Computed values

A surface Ti atom (bonded to 5 N, and to O of the adsorbate; 0.2 Å above the adsorbate-free surface's top heavy atom) beside the adsorbed product of the step Ti(OiPr)4 → Ti(OiPr)3* + OiPr* on bare (100) face of TiN (0.86 nm⁻² coverage) was studied in r2SCAN on r2SCAN+rVV10 geometries (remark: not fully relaxed in its magnetic state; the product may have lower forms), where its ground-state partial charge on Ti from Bader analysis equals 2.00 e, its net Bader charge of the core-ionized titanium atom, core-hole charge included equals 1.58 e, its ground-state spin moment localized on Ti equals 0.00 Bohr magnetons and its local spin moment m_s(Ti) with the core hole present equals -1.81 Bohr magnetons.

A surface Ti atom (bonded to 8 Si, and to Br of the adsorbate; 0.1 Å above the adsorbate-free surface's top heavy atom; one of 2 alike) beside reacted SiBr4 (split into Br2Si (on Si and Ti) and 2 × Br (on Ti)) on bare TiSi₂ (001) substrate (C54 phase) (0.64 nm⁻² coverage) was studied in r2SCAN on r2SCAN+rVV10 geometries (remark: the thin slab distorts; the surface is metastable, as it has a lower form; other products may be lower), where its ground-state partial charge on Ti from Bader analysis equals 1.35 e, its net Bader charge of the core-ionized titanium atom, core-hole charge included equals 0.95 e and its spread of initial-state Ti 2p3/2 binding-energy shifts over like sites (maximum minus minimum) equals 0.10 eV.